Simulation summary

RhCo2Mo [No. 63] was studied in r2SCAN + SOC, where its magnetocrystalline anisotropy constant equals 0.27 MJ/m³ and its E_MCA equals 0.042 meV per magnetic atom. Within r2SCAN + SOC, Cr3CAs [Cmcm] is found to have a magnetocrystalline anisotropy constant of 0.17 MJ/m³, an E_MCA of 0.023 meV per magnetic atom, an anisotropy field Ba of 0.79 T, a magnetic hardness parameter κ of 0.84 and an upper limit of the energy product of 61 kJ/m³. Within r2SCAN + SOC, FeNi5 [Amm2] is found to have a magnetocrystalline anisotropy constant of 0.22 MJ/m³, an E_MCA of 0.015 meV per magnetic atom, an anisotropy field Ba of 0.47 T, a magnetic hardness parameter κ of 0.45 and an upper limit of the energy product of 259 kJ/m³. PtNi6Co5 [No. 65] was studied in r2SCAN + SOC, where its magnetocrystalline anisotropy constant equals 1.29 MJ/m³, its E_MCA equals 0.098 meV per magnetic atom, its anisotropy field Ba equals 2.6 T, its magnetic hardness parameter κ equals 1.00 and its upper limit of the energy product equals 323 kJ/m³. Within r2SCAN + SOC, FeBAs2O6 [No. 15] is found to have a magnetocrystalline anisotropy constant of 0.065 MJ/m³ and an E_MCA of 0.052 meV per magnetic atom. Within r2SCAN + SOC, Mn2Al5 [P63/mmc] is found to have a magnetocrystalline anisotropy constant of -0.29 MJ/m³ and an E_MCA of -0.093 meV per magnetic atom. Within r2SCAN + SOC, VTiS3 [No. 148] is found to have a magnetocrystalline anisotropy constant of 0.051 MJ/m³ and an E_MCA of 0.028 meV per magnetic atom. Within r2SCAN + SOC, VSrOSe2 [No. 12] is found to have a magnetocrystalline anisotropy constant of 0.11 MJ/m³ and an E_MCA of 0.065 meV per magnetic atom. LiFe(PO4)(OH) [P-1] was studied in r2SCAN + SOC, where its magnetocrystalline anisotropy constant equals 0.13 MJ/m³ and its E_MCA equals 0.069 meV per magnetic atom. Within r2SCAN + SOC, CrGa3Mg2S8 [No. 166] is found to have a magnetocrystalline anisotropy constant of -0.0026 MJ/m³ and an E_MCA of -0.0044 meV per magnetic atom. Within r2SCAN + SOC, Zn4Co2Sc [No. 139] is found to have a magnetocrystalline anisotropy constant of 0.29 MJ/m³ and an E_MCA of 0.087 meV per magnetic atom. ScZrFeNi [P4mm] was studied in r2SCAN + SOC, where its magnetocrystalline anisotropy constant equals -0.19 MJ/m³ and its E_MCA equals -0.077 meV per magnetic atom. Within r2SCAN + SOC, YMg2Co [Cmcm] is found to have a magnetocrystalline anisotropy constant of 0.12 MJ/m³ and an E_MCA of 0.065 meV per magnetic atom. Within r2SCAN + SOC, GaMn4Ti5 [No. 123] is found to have a magnetocrystalline anisotropy constant of -0.028 MJ/m³ and an E_MCA of -0.012 meV per magnetic atom. Within r2SCAN + SOC, IrNi4Co4 [No. 12] is found to have a magnetocrystalline anisotropy constant of 0.059 MJ/m³ and an E_MCA of 0.0046 meV per magnetic atom. BaMnS2O8 [No. 12] was studied in r2SCAN + SOC, where its magnetocrystalline anisotropy constant equals 0.018 MJ/m³. IrNi5 [No. 189] was studied in r2SCAN + SOC, where its magnetocrystalline anisotropy constant equals -13.5 MJ/m³ and its E_MCA equals -0.95 meV per magnetic atom. Within r2SCAN + SOC, PdNi3 [No. 139] is found to have a magnetocrystalline anisotropy constant of 0.23 MJ/m³ and an anisotropy field Ba of 0.85 T. Within r2SCAN + SOC, Ir6CrW [No. 123] is found to have a magnetocrystalline anisotropy constant of -1.59 MJ/m³ and an E_MCA of -1.1 meV per magnetic atom. Within r2SCAN + SOC, ZrVSe4 [C2/m] is found to have a magnetocrystalline anisotropy constant of 0.36 MJ/m³ and an E_MCA of 0.31 meV per magnetic atom. Within r2SCAN + SOC, CrK2H5 [No. 123] is found to have a magnetocrystalline anisotropy constant of -0.039 MJ/m³ and an E_MCA of -0.031 meV per magnetic atom. Within r2SCAN + SOC, LuFeTeO6 [P-31c] is found to have a magnetocrystalline anisotropy constant of 0.037 MJ/m³ and an E_MCA of 0.025 meV per magnetic atom. Pd2Ni [No. 139] was studied in r2SCAN + SOC, where its magnetocrystalline anisotropy constant equals -1.33 MJ/m³ and its E_MCA equals -0.34 meV per magnetic atom. Ag2YGdO4 [No. 164] was studied in r2SCAN + SOC, where its magnetocrystalline anisotropy constant equals 0.19 MJ/m³ and its E_MCA equals 0.16 meV per magnetic atom. Within r2SCAN + SOC, Ni2Rh3Pt4 [C2/m] is found to have a magnetocrystalline anisotropy constant of 1.53 MJ/m³, an E_MCA of 0.24 meV per magnetic atom, an anisotropy field Ba of 7.4 T, a magnetic hardness parameter κ of 2.66 and an upper limit of the energy product of 54 kJ/m³. Within r2SCAN + SOC, PtCoSc2C [No. 123] is found to have a magnetocrystalline anisotropy constant of -2.87 MJ/m³ and an E_MCA of -1.3 meV per magnetic atom. Within r2SCAN + SOC, Mn4YSi2 [No. 65] is found to have a magnetocrystalline anisotropy constant of 0.24 MJ/m³ and an E_MCA of 0.040 meV per magnetic atom. Co3Mn2V [No. 65] was studied in r2SCAN + SOC, where its magnetocrystalline anisotropy constant equals 0.069 MJ/m³, its E_MCA equals 0.0051 meV per magnetic atom, its anisotropy field Ba equals 0.11 T, its magnetic hardness parameter κ equals 0.18 and its upper limit of the energy product equals 128 kJ/m³. RuMn3Ti4 [No. 123] was studied in r2SCAN + SOC, where its magnetocrystalline anisotropy constant equals -0.065 MJ/m³ and its E_MCA equals -0.015 meV per magnetic atom. Within r2SCAN + SOC, Au5Pd5Ni2 [No. 12] is found to have a magnetocrystalline anisotropy constant of 0.058 MJ/m³ and an E_MCA of 0.034 meV per magnetic atom. Ni9AlSi2 [P4/mmm] was studied in r2SCAN + SOC, where its magnetocrystalline anisotropy constant equals 0.0014 MJ/m³ and its E_MCA equals 0.0002 meV per magnetic atom. Within r2SCAN + SOC, ZnVSi2O6 [C2/c] is found to have a magnetocrystalline anisotropy constant of 0.038 MJ/m³ and an E_MCA of 0.026 meV per magnetic atom.